At the r²SCAN level, Ir3SeSTe4 in No. 8 shows a D(E) averaged from about 0.4 eV below to about 0.4 eV above EF of 0.193 states/eV per atom and an excess enthalpy over a mechanical mixture of C2/m Ir3Se2Te4 and C2/m Ir3S2Te4 of 0.803 meV/atom.
At the rMS-RPBEl level, a neutral Ar interstitial in BaPt4Pd8 in C2/m (26-atom cell) shows a D(E) averaged from about 0.4 eV below to about 0.4 eV above EF of 1.107 states/eV per atom.
At the HSE level, a molybdenum atom occupying a zirconium lattice site in CaZr2Pd9 in No. 123 (1 out of 4) shows a D(E) averaged from about 0.4 eV below to about 0.4 eV above EF of 0.209 states/eV per atom.
According to r²SCAN, a (110) slab of PtNi2CuAl4 in No. 99 (film 8.2 angstroms in thickness) has a surface energy of 1.42 J m-2.
At the r2SCAN0 level, a gallium atom occupying a tungsten lattice site (site 1 of 2) in monoclinic tungsten trioxide in No. 14 (1 out of 8) shows a calculated HOMO-LUMO energy gap ΔEHL of 2.784 eV, a net μ_spin per cell of 3 μB and a maximum local spin moment of 0.841 μB.
At the TM level, a neutral In vacancy in Mg6In2N in Fm-3m (72-atom cell, from the pure elements) (remark: doubtful: it includes the strain energy of another functional's geometry) shows an E_form of 1.00 eV.
At the HSE level, a (001) slab of LaAu6 in No. 15 (film 8.9 angstroms in thickness) shows a calculated band gap of 0.00 eV.
At the r²SCAN level, Cl substituting for C in Ni3C in R-3c (12.5% Cl) shows a cell parameter a of 4.639 angstrom, a lattice constant c of 12.81 angstrom, an average of the 6 shortest interatomic distances from the doping site of 2.115 angstrom and an atomic volume change ΔΩ/Ω0 of 3.824 %.
According to HSEsol, neutral gallium on the hafnium site in Hf3Zr7Ga3Sb3 in No. 189 (32-atom supercell) has a D(E) averaged from about 0.4 eV below to about 0.4 eV above EF of 0.480 states/eV per atom.
According to GGA-PBEsol, a (110) slab of Fe3Co3Pt2Ni2 in No. 99 (film 7.9 angstroms in thickness) has a calculated band gap of 0.00 eV.
According to r²SCAN, a gold atom occupying a platinum lattice site (site 2 of 2) in Pt3CuAl8 in No. 12 (1 out of 9) has a D(E) averaged from about 0.4 eV below to about 0.4 eV above EF of 0.349 states/eV per atom.
According to r²SCAN, a thin (100)-oriented layer of Ta4Rh5 (~8 Å thick ({110} of the parent cubic lattice), outermost Rh replaced by Cu) has a calculated band gap of 0.00 eV.
At the GGA-PBEsol level, a magnesium atom occupying a lithium lattice site in Na2LiRhH6 in No. 225 (1 out of 4) shows a cell parameter a of 7.240 angstrom, an average of the 6 shortest interatomic distances from the doping site of 1.950 angstrom and an atomic volume change ΔΩ/Ω0 of 2.319 %.
At the HSE level, neutral hydrogen in an interstitial position in TaMoCo5Al in No. 38 (32-atom supercell) shows a spin polarization around the Fermi energy of 30.64 %, a net μ_spin per cell of 28.83 μB and a maximum local spin moment of 1.968 μB.
At the PET-OMAD-S (machine-learned potential) level, KInS in No. 63 shows a lowest zone-center optical phonon frequency (negative if imaginary) of 46.09 cm⁻¹.
At the GGA-PBEsol level, neutral interstitial carbon in Hf2CN in No. 160 (28-atom supercell) shows a D(E) averaged from about 0.4 eV below to about 0.4 eV above EF of 0.304 states/eV per atom.